Calculated properties

When Ca2EuNbO6 in R3 is calculated with DFT (r2SCAN), the total magnetic moment per atom is 0.6 Bohr magnetons per atom.
When Rb2TiSe3 in Cmcm is calculated with HSEsol, the atomic volume is 31 Å3/atom.
When CsHgSbSe3 in P2_1/c is calculated with r2SCAN+rVV10, the total magnetic moment per atom is 0.0 Bohr magnetons per atom.
When RbIrO2 in R-3m is calculated with hybrid DFT (HSE06), the computed minimum vertical gap between the valence and conduction bands is 3.73 eV.
When YCdO2Cl in P3m1 is calculated with r2SCAN+U, the crystallographic density Dx is 5.26 g/cm^3 and the formation energy with respect to competing phases is 91 meV per atom.
When Tl2PdI4 in P21/c is calculated with r2SCAN+rVV10, the atomic volume is 35 Å3/atom.
We ran DFT (r2SCAN) on Cu3Mn5O12 in Immm and found that its atomic volume is 9 Å3/atom.
When CsMnBr4 in R-3 (transition: Curie) is calculated with r2SCAN linear response, Monte Carlo, the Curie point from linear-response theory is 256 K.